[HISS] GaIn4PAs4 (space group Cm), (010) facet, 8.4 Å film: electron affinity (EA) = 3.7 eV
[PBEsol] ZnHgCd2S4 (space group P-4m2), Te_S (next to 2 Cd and 2 Hg), 1 in 16: calculated widest band gap in the vicinity of the Fermi level = 0.420 eV, calculated energy separation between the highest filled and lowest empty states = 0.420 eV